Calculated properties

1. AgAuCl₆ (space group P312, trigonal), (0001) plane strained biaxially by +0.75%: PBEsol+D3 computed direct gap Eg,dir 0.504 eV
2. RhPtCuAl6 (space group P4mm): HSE12s density of states within about 0.2 eV of the Fermi energy 0.340 states/eV per atom